{"compound": "AlGa2PSb2", "space_group": "I-4m2", "method": "PBEsol", "remark": "without LO-TO splitting", "highest zone-center phonon frequency [cm⁻¹]": 351}
{"compound": "hexagonal KLiTe", "space_group": "P-6m2, #187", "method": "HSE06", "theoretical band gap [eV]": 2.86}
{"compound": "tetragonal Ba2Y2Li3Ag", "space_group": "I4mm, #107", "method": "r2SCAN", "density of states within about 0.4 eV of the Fermi level [states/eV per atom]": 0.997, "highest zone-centre vibration of the computed cell [cm⁻¹]": 288.1, "energy of mixing from BaYAg2 and BaYLi2 in the P4/mmm structure [meV/atom]": -9.687}
{"compound": "trigonal Pb2ZnSSe2", "space_group": "P-3m1, #164", "method": "LDA", "density of states within about 0.2 eV of the Fermi level [states/eV per atom]": 0.029}
{"compound": "orthorhombic Be4Te3Se", "space_group": "Amm2, #38", "method": "PET-MAD-S 1.6 (machine-learned potential)", "formation energy [eV per atom]": -0.50}
{"compound": "orthorhombic Ta4Pd5Au", "space_group": "Cmmm, #65", "method": "LDA", "remark": "doubtful: it includes the strain energy of another functional's geometry", "formation energy [eV per atom]": -0.30}
{"compound": "orthorhombic Y2Ni2Sn", "space_group": "Immm, #71", "method": "HSE06", "volume [Å³ per atom]": 19.7}
{"compound": "tetragonal GaAl4P2As3", "space_group": "I-4m2, #119", "system": "-1.5% [110] uniaxial strain", "method": "rev-vdW-DF2", "volume [Å³ per atom]": 22.1}
{"compound": "Sc2CdIn", "space_group": "Fm-3m", "method": "BEEF-vdW", "volume [Å³ per atom]": 22.6}
{"compound": "orthorhombic BeHg2Te3", "space_group": "Cmc21, #36", "method": "PBEsol", "hole mass (harmonic mean over directions) [m_e]": 0.122, "shear modulus (Hill average) [GPa]": 19.88, "Young's modulus (Hill average) [GPa]": 52.29, "Poisson's ratio (Hill average)": 0.315, "longitudinal speed of sound in a polycrystal [km/s]": 3.146}
{"compound": "Al7P2As3Sb2", "space_group": "R3m", "method": "r2SCAN", "remark": "without LO-TO splitting", "highest zone-center phonon frequency [cm⁻¹]": 447}
{"compound": "trigonal Mg3Hg3Se4Te2", "space_group": "P3m1, #156", "method": "PET-OMat-S (machine-learned potential)", "lowest optical phonon at the zone centre (negative if imaginary) [cm⁻¹]": 15.34}
{"compound": "TaNbRuN3", "space_group": "Amm2", "method": "PET-OMAD-S (machine-learned potential)", "volume [Å³ per atom]": 10.4}
{"compound": "trigonal Ga2GeSb2Te7", "space_group": "P-3m1, #164", "system": "using the Sc2GeSb2Te7 cell parameters", "method": "rVV10", "lowest optical phonon at the zone centre (negative if imaginary) [cm⁻¹]": -68.66}
{"compound": "tetragonal Fe4Ir", "space_group": "I4/m, #87", "system": "+3% [110] uniaxial strain", "method": "GAM", "net magnetic moment [μB per atom]": 2.48}
{"compound": "orthorhombic In4PNSb2", "space_group": "Amm2, #38", "method": "PET-MAD-S 1.6 (machine-learned potential)", "formation energy [eV per atom]": -0.02}
{"compound": "CoAuBi3", "space_group": "P21/m", "system": "+1% biaxial strain in the (001) plane", "method": "r2SCAN", "volume [Å³ per atom]": 25.0}
{"compound": "rhombohedral GeAs2Te4", "space_group": "R-3m, #166", "system": "-1.2% [1-100] uniaxial strain", "method": "r2SCAN+rVV10", "remark": "without LO-TO splitting", "highest zone-center phonon frequency [cm⁻¹]": 202}
{"compound": "ZnHfN2", "space_group": "I-42d", "method": "PET-OMat-S (machine-learned potential)", "bulk modulus [GPa]": 137}
{"compound": "ScGaAl2N4", "space_group": "Pm", "system": "at 16 GPa", "method": "r2SCAN", "theoretical band gap [eV]": 3.84}
{"compound": "orthorhombic BeHg2Se2Te", "space_group": "Imm2, #44", "method": "PBEsol", "density [g/cm³]": 7.410, "mean distance to the nearest neighbour [Å]": 2.400, "lattice constant a [Å]": 4.183, "lattice constant b [Å]": 12.34, "lattice constant c [Å]": 6.039, "mean distance from the Be site to its 4 nearest neighbours [Å]": 2.341}
{"compound": "orthorhombic InAl4SbAs4", "space_group": "Imm2, #44", "method": "optB88-vdW", "hole mass (harmonic mean over directions) [m_e]": 0.177}
{"compound": "tetragonal Sc2InAlN4", "space_group": "P4mm, #99", "method": "HLE17", "remark": "doubtful", "hole mass (harmonic mean over directions) [m_e]": 0.749}
{"compound": "rhombohedral CsLaS2", "space_group": "R-3m, #166", "method": "vdW-DF2", "volume [Å³ per atom]": 34.8}
{"compound": "tetragonal Ag2ZnPbO4", "space_group": "I-4, #82", "method": "SevenNet-0 (machine-learned potential)", "formation energy [eV per atom]": -0.65}
{"compound": "tetragonal Ta3Pd2", "space_group": "I4/mmm, #139", "system": "+2% (001) biaxial strain", "method": "EAM (force field)", "energy relative to the unstrained cell [meV/atom]": 5.229, "mean in-plane stress, positive in tension [GPa]": 2.476}
{"compound": "tetragonal SbSO", "space_group": "I4/mmm, #139", "method": "AM05", "density of states within about 0.2 eV of the Fermi level [states/eV per atom]": 0.107}
{"compound": "TaNb2N3", "space_group": "P31m", "method": "r2SCAN", "density [g/cm³]": 8.652, "mean distance to the nearest neighbour [Å]": 1.975, "lattice constant a [Å]": 5.483, "lattice constant c [Å]": 6.026, "mean distance from the Nb site to its 4 nearest neighbours [Å]": 2.084}
{"compound": "rhombohedral TlAsF6", "space_group": "R-3, #148", "system": "+3% (11-20) biaxial strain", "method": "PBEsol", "volume [Å³ per atom]": 16.3}
{"compound": "Rb2K3LiO2Te", "space_group": "Pmm2", "method": "RS-DDH", "theoretical smallest direct gap [eV]": 3.185}
{"compound": "orthorhombic Sc2InGaN4", "space_group": "Amm2, #38", "system": "-3.6% [100] uniaxial strain", "method": "PBEsol on HSE06 bands + spin-orbit coupling", "electron mobility at 300 K (mean over directions) [cm²/(V s)]": 638.6, "electron mobility at 300 K (along the stress) [cm²/(V s)]": 558.8, "electron mobility at 300 K (across the stress, on average) [cm²/(V s)]": 678.5, "hole mobility at 300 K (mean over directions) [cm²/(V s)]": 60.00, "hole mobility at 300 K (along the stress) [cm²/(V s)]": 93.68, "hole mobility at 300 K (across the stress, on average) [cm²/(V s)]": 43.16}
{"compound": "TaNbAsP", "space_group": "Imm2", "method": "PBEsol", "transverse speed of sound in a polycrystal [km/s]": 3.391, "elastic Debye temperature [K]": 443.0}